Computed values

With LAK + Landauer transport, we obtain for P at the Σ7 (321)[-111] symmetric tilt grain boundary in fcc Ir (substituting for Ir, 1.21 solute atoms per nm²) (remark: the same calculation in r2SCAN missed its lab check on pure metals' clean boundaries; may not be converged) a solute-induced increase in specific grain boundary resistance of 0.010 fΩ m², a specific resistance of 0.826 fΩ m², a mean electron reflectivity of 62.0 % and a G/A (Landauer) of 0.7497 ×10¹⁵ S/m². Calculations on Si at the Σ11 (332)[1$\bar{1}$0] symmetric tilt grain boundary in fcc Cu (on Cu sites, solute coverage 0.83 atoms/nm²) with r2SCAN + Landauer transport (remark: this method missed its lab check on pure metals' clean boundaries; may not be converged) yield a solute-induced increase in specific grain boundary resistance of 0.020 fΩ m², a specific resistance of 0.202 fΩ m², a mean electron reflectivity of 18.5 % and a G/A (Landauer) of 0.9140 ×10¹⁵ S/m².